Simulation summary

orthorhombic TaNiSe5 [Cmcm, orthorhombic] / r2SCAN+rVV10 / Vzz(Ni) -0.84 ×10²¹ V/m² / ηQ(Ni) 0.64 / modulus of the nickel nuclear quadrupole coupling e²Qq/h 3.29 MHz / highest pure quadrupole resonance frequency of nickel 1.75 MHz / Vzz(Ta) -4.52 ×10²¹ V/m² / ηQ(Ta) 0.36